compound  space group  case  functional  result  experiment
orthorhombic La2ZrS5  #62  T = 300 K  r2SCAN  a-axis lattice thermal conductivity 1.7 W/mK; LTC along the b-axis 2.7 W/mK; lattice thermal conductivity along the c axis 2.2 W/mK  -
triclinic La4Zr3O12  #2  T = 600 K  r2SCAN  a-axis lattice thermal conductivity 2.5 W/mK; LTC along the b-axis 2.7 W/mK; lattice thermal conductivity along the c axis 2.3 W/mK  -
Sr3BiN  Pm-3m  at 300 K  r2SCAN+rVV10  phonon thermal conductivity (κph) 3.1 W/mK; phonon thermal conductivity of the isotopically pure crystal 3.1 W/mK; phonon thermal conductivity κph in grains of size 100 nm 2.6 W/mK; thermal diffusivity due to phonons 2.2 mm²/s; volumetric heat capacity at constant volume 1.39 MJ/(m³ K); anharmonic phonon linewidth as a percentage of phonon frequency (weighted by heat capacity) 3.0  -
delafossite LaCuO2  R-3m  at 600 K  r2SCAN  a-axis lattice thermal conductivity 5.2 W/mK; LTC along the b-axis 5.2 W/mK; lattice thermal conductivity along the c axis 7.4 W/mK  -
hexagonal CrN  #194  T = 600 K  r2SCAN  a-axis lattice thermal conductivity 31 W/mK; LTC along the b-axis 31 W/mK; lattice thermal conductivity along the c axis 36 W/mK  -
CaCuMg30O32  P4/mmm  at 600 K  r2SCAN  phonon thermal conductivity (κph) 13 W/mK; phonon thermal conductivity of the isotopically pure crystal 13 W/mK; phonon thermal conductivity κph in grains of size 100 nm 7.4 W/mK; thermal diffusivity due to phonons 3.1 mm²/s; volumetric heat capacity at constant volume 4.05 MJ/(m³ K); anharmonic phonon linewidth as a percentage of phonon frequency (weighted by heat capacity) 2.3  -
Cu2FeGeS4  I-42m  at 300 K  r2SCAN  phonon thermal conductivity (κph) 9.3 W/mK; phonon thermal conductivity of the isotopically pure crystal 9.4 W/mK; phonon thermal conductivity κph in grains of size 100 nm 3.9 W/mK; thermal diffusivity due to phonons 4.6 mm²/s; volumetric heat capacity at constant volume 2.03 MJ/(m³ K); anharmonic phonon linewidth as a percentage of phonon frequency (weighted by heat capacity) 2.3  -
tetragonal MnGa2Se4  #121  T = 600 K  r2SCAN  phonon thermal conductivity (κph) 4.1 W/mK; phonon thermal conductivity of the isotopically pure crystal 4.2 W/mK; phonon thermal conductivity κph in grains of size 100 nm 2.7 W/mK; thermal diffusivity due to phonons 2.5 mm²/s; volumetric heat capacity at constant volume 1.64 MJ/(m³ K); anharmonic phonon linewidth as a percentage of phonon frequency (weighted by heat capacity) 2.0  -
GeSi  P-6m2  at 300 K  r2SCAN  a-axis lattice thermal conductivity 92 W/mK; LTC along the b-axis 92 W/mK; lattice thermal conductivity along the c axis 63 W/mK  -
orthorhombic Ca2RuO4  #61  T = 600 K  r2SCAN  phonon thermal conductivity (κph) 3.5 W/mK; phonon thermal conductivity of the isotopically pure crystal 3.5 W/mK; phonon thermal conductivity κph in grains of size 100 nm 2.9 W/mK; thermal diffusivity due to phonons 1.1 mm²/s; volumetric heat capacity at constant volume 3.05 MJ/(m³ K); anharmonic phonon linewidth as a percentage of phonon frequency (weighted by heat capacity) 4.2  -
monoclinic BaPd2S4  #11  T = 600 K  r2SCAN  phonon thermal conductivity (κph) 1.4 W/mK; phonon thermal conductivity of the isotopically pure crystal 1.4 W/mK; phonon thermal conductivity κph in grains of size 100 nm 1.2 W/mK; thermal diffusivity due to phonons 0.78 mm²/s; volumetric heat capacity at constant volume 1.80 MJ/(m³ K); anharmonic phonon linewidth as a percentage of phonon frequency (weighted by heat capacity) 3.6  -
tetragonal LaMg2H7  #92  T = 300 K  r2SCAN  a-axis lattice thermal conductivity 6.4 W/mK; LTC along the b-axis 6.4 W/mK; lattice thermal conductivity along the c axis 5.2 W/mK  -
Tl2B2Se7  C2/c  at 300 K  r2SCAN+rVV10  a-axis lattice thermal conductivity 0.62 W/mK; LTC along the b-axis 0.30 W/mK; lattice thermal conductivity along the c axis 0.51 W/mK  -
monoclinic ordered CaTe0.5Se0.25S0.25  #10  T = 300 K  r2SCAN+rVV10  a-axis lattice thermal conductivity 5.8 W/mK; LTC along the b-axis 6.1 W/mK; lattice thermal conductivity along the c axis 5.9 W/mK  -
AlCrGeO6  P42nm  at 600 K  r2SCAN+U  phonon thermal conductivity (κph) 7.1 W/mK; phonon thermal conductivity of the isotopically pure crystal 7.2 W/mK; phonon thermal conductivity κph in grains of size 100 nm 5.5 W/mK; thermal diffusivity due to phonons 1.7 mm²/s; volumetric heat capacity at constant volume 4.08 MJ/(m³ K); anharmonic phonon linewidth as a percentage of phonon frequency (weighted by heat capacity) 3.1  -
orthorhombic LiSr2NH2  #62  T = 300 K  r2SCAN  phonon thermal conductivity (κph) 4.1 W/mK; phonon thermal conductivity of the isotopically pure crystal 4.1 W/mK; phonon thermal conductivity κph in grains of size 100 nm 2.8 W/mK; thermal diffusivity due to phonons 2.3 mm²/s; volumetric heat capacity at constant volume 1.80 MJ/(m³ K); anharmonic phonon linewidth as a percentage of phonon frequency (weighted by heat capacity) 4.3  -
spiroffite-type Co2Te3O8  -  T = 600 K  r2SCAN+U  phonon thermal conductivity (κph) 1.6 W/mK; phonon thermal conductivity of the isotopically pure crystal 1.6 W/mK; phonon thermal conductivity κph in grains of size 100 nm 1.4 W/mK; thermal diffusivity due to phonons 0.59 mm²/s; volumetric heat capacity at constant volume 2.62 MJ/(m³ K); anharmonic phonon linewidth as a percentage of phonon frequency (weighted by heat capacity) 6.2  -
monoclinic Sr2P2S6  #14  T = 300 K  r2SCAN  phonon thermal conductivity (κph) 1.7 W/mK; phonon thermal conductivity of the isotopically pure crystal 1.7 W/mK; phonon thermal conductivity κph in grains of size 100 nm 1.2 W/mK; thermal diffusivity due to phonons 1.1 mm²/s; volumetric heat capacity at constant volume 1.48 MJ/(m³ K); anharmonic phonon linewidth as a percentage of phonon frequency (weighted by heat capacity) 2.4  -
trigonal InHfTaO6  #163  T = 300 K  r2SCAN  a-axis lattice thermal conductivity 8.7 W/mK; LTC along the b-axis 8.7 W/mK; lattice thermal conductivity along the c axis 6.8 W/mK  -
rhombohedral NaGaO2  #166  T = 300 K  r2SCAN  a-axis lattice thermal conductivity 15 W/mK; LTC along the b-axis 15 W/mK; lattice thermal conductivity along the c axis 7.6 W/mK  -
orthorhombic Zn3Sn2O7  #36  T = 300 K  r2SCAN  a-axis lattice thermal conductivity 5.6 W/mK; LTC along the b-axis 6.2 W/mK; lattice thermal conductivity along the c axis 5.9 W/mK  -
Ba3MnNb2O9  P-3m1  at 600 K  r2SCAN+U  a-axis lattice thermal conductivity 2.3 W/mK; LTC along the b-axis 2.3 W/mK; lattice thermal conductivity along the c axis 1.9 W/mK  -
YMnS3  Pnma  at 600 K  r2SCAN  phonon thermal conductivity (κph) 1.0 W/mK; phonon thermal conductivity of the isotopically pure crystal 1.0 W/mK; phonon thermal conductivity κph in grains of size 100 nm 0.95 W/mK; thermal diffusivity due to phonons 0.50 mm²/s; volumetric heat capacity at constant volume 2.07 MJ/(m³ K); anharmonic phonon linewidth as a percentage of phonon frequency (weighted by heat capacity) 7.0  -
B2AsP  P-4m2  at 300 K  r2SCAN  phonon thermal conductivity (κph) 400 W/mK; phonon thermal conductivity of the isotopically pure crystal 430 W/mK; phonon thermal conductivity κph in grains of size 100 nm 70 W/mK; thermal diffusivity due to phonons 190 mm²/s; volumetric heat capacity at constant volume 2.08 MJ/(m³ K); anharmonic phonon linewidth as a percentage of phonon frequency (weighted by heat capacity) 0.11  -
orthorhombic Cd2OS  #36  T = 300 K  r2SCAN  phonon thermal conductivity (κph) 3.1 W/mK; phonon thermal conductivity of the isotopically pure crystal 3.1 W/mK; phonon thermal conductivity κph in grains of size 100 nm 2.2 W/mK; thermal diffusivity due to phonons 1.6 mm²/s; volumetric heat capacity at constant volume 1.96 MJ/(m³ K); anharmonic phonon linewidth as a percentage of phonon frequency (weighted by heat capacity) 3.4  -
tetragonal KAmSe4  #125  T = 300 K  r2SCAN+rVV10  phonon thermal conductivity (κph) 1.9 W/mK; phonon thermal conductivity of the isotopically pure crystal 1.9 W/mK; phonon thermal conductivity κph in grains of size 100 nm 1.4 W/mK; thermal diffusivity due to phonons 1.3 mm²/s; volumetric heat capacity at constant volume 1.48 MJ/(m³ K); anharmonic phonon linewidth as a percentage of phonon frequency (weighted by heat capacity) 2.1  -
monoclinic CuMgCoF6  #15  T = 300 K  r2SCAN+U  phonon thermal conductivity (κph) 3.3 W/mK; phonon thermal conductivity of the isotopically pure crystal 3.3 W/mK; phonon thermal conductivity κph in grains of size 100 nm 2.9 W/mK; thermal diffusivity due to phonons 1.0 mm²/s; volumetric heat capacity at constant volume 3.13 MJ/(m³ K); anharmonic phonon linewidth as a percentage of phonon frequency (weighted by heat capacity) 3.2  -
Ba4GeI4  C2/m  at 300 K  r2SCAN+rVV10  phonon thermal conductivity (κph) 0.96 W/mK; phonon thermal conductivity of the isotopically pure crystal 0.97 W/mK; phonon thermal conductivity κph in grains of size 100 nm 0.74 W/mK; thermal diffusivity due to phonons 1.1 mm²/s; volumetric heat capacity at constant volume 0.88 MJ/(m³ K); anharmonic phonon linewidth as a percentage of phonon frequency (weighted by heat capacity) 2.3  -
rhombohedral In2Se3  #167  T = 300 K  r2SCAN+rVV10  a-axis lattice thermal conductivity 1.9 W/mK; LTC along the b-axis 1.9 W/mK; lattice thermal conductivity along the c axis 2.4 W/mK  In2Se3 (α): thermal conductivity = 1.05 W/(m K) (300 K); In2Se3 (β, R-3m): thermal conductivity = 60 W/(m K) (in the basal plane, 35 nm thick layer, micro-Raman with FEA)
Sr3AlP3  Cmce  at 300 K  r2SCAN+rVV10  a-axis lattice thermal conductivity 2.4 W/mK; LTC along the b-axis 2.4 W/mK; lattice thermal conductivity along the c axis 2.9 W/mK  -
triclinic ZnMn2GaO6  #1  T = 300 K  r2SCAN+U  a-axis lattice thermal conductivity 9.3 W/mK; LTC along the b-axis 9.6 W/mK; lattice thermal conductivity along the c axis 8.6 W/mK  -
trigonal Rb2GeF6  #164  T = 300 K  r2SCAN  a-axis lattice thermal conductivity 1.2 W/mK; LTC along the b-axis 1.2 W/mK; lattice thermal conductivity along the c axis 1.0 W/mK  -